DFT-LDA gives gallium- and scandium-doped Pca2_1 Hf0.5Zr0.5O2 with the two dopants on 3.12% and 3.12% of the cation sites respectively and 1.56% of the O sites vacant for charge compensation (fully relaxed, one Hf15Zr15GaScO63 SQS, uniform switching through the tetragonal P4_2/nmc structure) (remark: the same calculation in r2SCAN+rVV10 missed its lab check; real films switch at far lower fields) a theoretical intrinsic coercivity from the steepest slope of the polarization-reversal path, forward of 9.9 MV/cm and an intrinsic coercive field for backward switching, from the steepest slope of the energy path of 6.6 MV/cm.
transition-state theory on r2SCAN+rVV10 gives the reaction Si-O + H2 → Si-H + H-O of one molecule with one Si-O bond in glassy Si2N2O (for one representative 1.6 Å Si–O bond, attacked Si coordinated by 3 O and 1 N, leaving O by 2 Si, Si–O–Si angle 145°) (remark: not checked against measurements; a learned potential made the glass; other bonds change too; may be several orders of magnitude too high; the attacked bond doesn't fully break; no tunnelling or back reaction) a lg k at 25 °C (rate constant k in s⁻¹, reactant molecule already beside the bond) of -39.7 and a log10 of the number of reactions per bond per second at 25 °C when equilibrated with the gas at 1 bar of -44.6.
ωB97X-D3(BJ) gives gaseous SiH2Me2 (name: dimethylsilane) a zero-point energy of 2.469 eV.
r2SCAN+rVV10 predicts that a potassium interstitial defect (K(i)) in α-germanium telluride (R3m, #160) (remark: the guest may have taken a host atom's site; this charge state isn't settled) has a nearest-neighbour K–Te distance, charge state -1 of 3.19 Å.
r2SCAN+rVV10 gives a Si atom (in Cl4HOSi2; bonded to O, Cl and Si, and to O of the surface) of the adsorbed product of the step O-Si(SiCl3)Cl2* + H2O → O-Si(SiCl3)Cl(OH)* + HCl (earlier: Si2Cl6 binds at O-H and loses Cl as HCl; SiCl3 = trichlorosilyl) on amorphous SiO2 with 4.1 OH per nm² (coverage 0.69 per nm²) (remark: one small patch, and a learned potential made the glass; the surface is metastable, as it has a lower form; the product may have lower forms) a length of the Si–O bond of 1.61 Å, a length of the Si–Cl bond of 2.04 Å, a Si-Si bond distance of 2.33 Å, a d(Si–O_surf) of 1.63 Å and a perpendicular height above the outermost heavy atom of the adsorbate-free substrate of 1.0 Å.
rev-vdW-DF2 predicts that Al(acac) adsorbed on Ru(0001) (acac: acetylacetonate) (remark: this method missed its lab check) has a formation energy w.r.t. Al(s) + CH4(g) + H2O(g) + H2(g) of 1.83 eV.
HSE06 on r2SCAN geometries predicts that an O atom (bonded to 1 In, 1 Ga and 2 Zn at 1.90 to 2.23 Å) in amorphous InGaZnO4 with a low mass density of 4.75 g cm⁻³ (undefected host, quenched structure no. 2) (remark: such values missed their lab check; a learned potential made the glass) has a C_Q (e²qQ/h) of ¹⁷O of 2.06 MHz.
DFT (r2SCAN) predicts that Rh_i in amorphous Ru37Ta37N26 (seeded in the largest open-volume sites and relaxed, site-averaged) (remark: a learned potential made the glass) has a net atomic charge of Rh at its resting site from Bader analysis of -0.52 e, a Bader volume of Rh at its equilibrium site of 16.8 Å3, a magnetic moment on Rh at its relaxed site of 0.0 Bohr magnetons and a nearest-neighbor distance of Rh in the relaxed structure of 2.25 Å.
ωB97M-V//ωB97X-D3(BJ) predicts that gaseous Cu(OH)2 (name: dihydroxocopper) has a Cu 3d character of the excess-electron orbital in the relaxed anion of 62 %, a Cu 4s character of the excess-electron orbital in the relaxed anion of 19 %, an O 2p character of the excess-electron orbital in the relaxed anion of 17 % and an RMS radius of the excess-electron orbital in the relaxed anion of 1.2 Å.
rev-vdW-DF2 gives CH2NH2 on Si-terminated TiSi(210) (b < c < a setting) a q_ads (Bader) of -0.62 e, a ΔΦ (after minus before adsorption) at one adsorbate per 0.97 nm² of -0.97 eV and a highest harmonic vibrational frequency of the adsorbate of 3435 cm-1.
r2SCAN on r2SCAN+rVV10 geometries gives one triplet O2 molecule in SiBCN glass (H atomic fraction 8%, model stoichiometry Si28B24N54C8H10) (at the bottleneck of one simulation cell, in a ring of 7 Si, 4 B and 11 N atoms, centered 1.86 Å from the nearest atom of the unperturbed glass, shortest contact O–H 2.14 Å) (remark: not checked against measurements; the glass is a bond-switching model; the search can miss sites where the gas takes an electron or reacts; for the intact gas, which may also react with the glass; counted from a lower form of the glass) a diffusion barrier (highest point on the lowest-barrier path through the glass, relative to the lowest-energy site) of 1.08 eV.
LAK on r2SCAN geometries predicts that a Ga atom (bonded to 5 O; 3.56 Å from the defect) at an O vacancy holding one H (charge -1; as H on metal; the missing O was bonded to 2 Ga and 1 Zn; nearest metals Ga at 1.2 Å, Ga at 1.8 Å, Zn at 2.5 Å, Ga at 3.3 Å and Ga at 3.3 Å) in amorphous ternary oxide containing gallium and zinc in a mole ratio of 5 to 1 (remark: such values missed their lab check; a learned potential made the glass; metals trap two of the electrons, and in HSE06 such forms are almost never as stable as charge +1; the sign means little, as η is near 1) has a quadrupole interaction constant C_Q of the ⁷¹Ga nucleus of -15.0 MHz.
PBEsol ΔSCF on r2SCAN+rVV10 geometries gives a surface Al atom (bonded to 5 O, and to N of the adsorbate; 1.9 Å below the adsorbate-free surface's top heavy atom) beside intact adsorbed HNMe2 on a-Al2O3 (7.2 OH/nm²) (at a coverage of 0.90/nm²) (remark: one small patch, and a learned potential made the glass; the surface is metastable, as it has a lower form) a XPS chemical shift of Al 2p3/2 from the substrate component of 0.51 eV.
DFT (r2SCAN) gives the zirconium vacancy (VZr) in zirconium trialuminide (I4/mmm, #139) (D0_23 structure) a relaxation volume V_rel calculated with a supercell of 200 lattice sites of -6.1 Å3 and a minimum distance between the vacant lattice site and Al of 2.68 Å.
r2SCAN+rVV10 gives Be-doped Al0.75Sc0.25N in the planar-constrained layered hexagonal phase (12.5% cation substitution, compensating vacancies at 4.17% of N sites) (zero external stress, random alloy modelled by one Al30Sc12Be6N46 SQS) (remark: not checked against measurements) a relative energy (wurtzite phase = 0) of 98.7 meV per formula unit.
LC-ωPBE-D3(BJ)/SMD//B3LYP-D4 gives H3PO4-mediated Ge–O bond scission in the GeO2 model cluster Ge(OH)2F-OGe(OH)3 in water (associative attack at 1 molar etchant, with 3 more water molecules included explicitly) (remark: this method missed its lab check) a Gibbs free energy of the reactant complex relative to the separated reactants at 25 °C of 1.4 kJ mol⁻¹, an activation free energy from the separated reactants to the first transition state (Ge–O bond formation) at 25 °C of 10.4 kJ mol⁻¹, a Gibbs free energy of the first intermediate (adduct) relative to the separated reactants at 25 °C of -8.9 kJ mol⁻¹, a ΔG‡(TS2, H transfer) measured from the separated reactants at 25 °C of 15.2 kJ mol⁻¹, a free energy of intermediate 2 (an adduct) with respect to the isolated reactants at 25 °C of 7.4 kJ mol⁻¹ and a ΔG(TS3, Ge–O cleavage) vs. separated reactants at 25 °C of 35.3 kJ mol⁻¹.